CdSnO₃ (cadmium metastannate), (0001)-oriented film, film thickness ~15 Å, plane indexed on the ordered lattice, Zn replacing the outermost Cd atoms by DFT (LDA) => ionization potential 7.28 eV
GeSb₂SeTe₃ (R3m, No. 160), two-dimensional (2D) nanosheet, 1-layer by rev-vdW-DF2 (remark: doubtful) => ionization potential 5.37 eV